formula, functional, remark, maximum eigenvalue of the electron effective mass tensor at the HSE06 level [m0]
n = 2 Ruddlesden–Popper Ti2Sr3O7, HSE06, or more, 50